First-principles data

Mo5CrC6 (space group Imm2), P substituting for C (next to 1 Cr and 5 Mo), 1 in 12 | r2SCAN meta-GGA | density of states within about 0.4 eV of the Fermi level 0.254 states/eV per atom
Sc3Ag3TeSe5 (space group P31m) | HSE06 hybrid DFT (remark: doubtful: it includes the strain energy of another functional's geometry) | energy of mixing from ScAgTe2 and ScAgSe2 in the P-3m1 structure 4.709 meV/atom
Mo2STeSe2 (space group Pm) | r2SCAN+rVV10 | volume 21.6 Å³/atom
Zn₃AuMg₂ (space group R3̄m, no. 166), Mg-site Pb (Pb_Mg), dopant: Pb, 25% | r2SCAN meta-GGA | density of states within about 0.4 eV of the Fermi level 0.279 states/eV per atom
GaZnRh₄Sc₂ (space group P4/mmm, no. 123), neutral Rh antisite on the Ga site (Rh_Ga), supercell of 32 atoms | BEEF-vdW | density of states within about 0.4 eV of the Fermi level 0.536 states/eV per atom
SnAg₂Ba₅ (space group Fmmm, no. 69), Ag-site Pd (Pd_Ag), 1 in every 8 substituted | r2SCAN meta-GGA | density of states within about 0.4 eV of the Fermi level 0.853 states/eV per atom
IrMoZrHf(110) surface (space group F4̄3m, no. 216), slab thickness = 11.5 Å | HSEsol+SOC | theoretical band gap 0.00 eV
MgPt6Pd (space group Fm-3m), neutral H interstitial, 32-atom cell | rev-vdW-DF2 | density of states within about 0.4 eV of the Fermi level 0.940 states/eV per atom